DFT results

crystal & space group & theory & result \\
\hline
marcasite-type OsP$_{2}$ & - & DFT (r2SCAN) & mean Os Bader volume 15.5 Å³; mean P Bader volume 14.4 Å³ \\
K$_{2}$U$_{3}$O$_{20}$I$_{4}$ & P$\bar{1}$, triclinic & DFT (r2SCAN) & mean K Bader volume 19.7 Å³; mean U Bader volume 14.5 Å³; mean I Bader volume 17.1 Å³; mean O Bader volume 15.9 Å³ \\
CrYO$_{3}$ & C2/c, monoclinic & r2SCAN+U & mean Y Bader volume 12.4 Å³; mean Cr Bader volume 7.4 Å³; mean O Bader volume 11.8 Å³ \\
HfNiRh2 & P4/mmm & DFT (r2SCAN) & mean Hf Bader volume 11.8 Å³; mean Ni Bader volume 12.3 Å³; mean Rh Bader volume 16.7 Å³ \\
Co$_{3}$SrAs$_{2}$ & P$\bar{1}$, triclinic & DFT (r2SCAN) & mean Sr Bader volume 18.7 Å³; mean Co Bader volume 12.5 Å³; mean As Bader volume 23.4 Å³ \\
CuRh$_{3}$La$_{2}$Si$_{4}$ & P$\bar{4}$m2, tetragonal & DFT (r2SCAN) & mean La Bader volume 20.1 Å³; mean Rh Bader volume 20.5 Å³; mean Cu Bader volume 14.3 Å³; mean Si Bader volume 14.9 Å³ \\
C13H9ClN2O2S & P-1 & r2SCAN+rVV10 & mean C Bader volume 10.4 Å³; mean H Bader volume 5.8 Å³; mean O Bader volume 18.5 Å³; mean N Bader volume 15.3 Å³; mean S Bader volume 5.8 Å³; mean Cl Bader volume 29.7 Å³ \\
Ga$_{2}$Au$_{6}$Ge & C2/m, monoclinic & DFT (r2SCAN) & mean Au Bader volume 20.5 Å³; mean Ga Bader volume 13.2 Å³; mean Ge Bader volume 15.1 Å³ \\
Ge$_{2}$As$_{2}$O$_{7}$ & P$\bar{1}$, triclinic & DFT (r2SCAN) & mean Ge Bader volume 7.8 Å³; mean As Bader volume 17.9 Å³; mean O Bader volume 16.5 Å³ \\
Pd$_{12}$TaZr$_{3}$ & P4/mmm, tetragonal & DFT (r2SCAN) & mean Zr Bader volume 12.5 Å³; mean Ta Bader volume 13.4 Å³; mean Pd Bader volume 16.8 Å³ \\
Zn$_{3}$Au$_{4}$Ca$_{2}$ & Cmce, orthorhombic & DFT (r2SCAN) & mean Ca Bader volume 13.5 Å³; mean Au Bader volume 26.0 Å³; mean Zn Bader volume 14.3 Å³ \\
CoCu2 & Cmcm & DFT (r2SCAN) & mean Co Bader volume 11.3 Å³; mean Cu Bader volume 11.3 Å³ \\